Simulation summary

Task: estimate the r2SCAN+rVV10 result for Mn₂O₃(OH) (space group Pmn2₁).
Answer: modulus of rigidity 43 GPa and Young modulus 115 GPa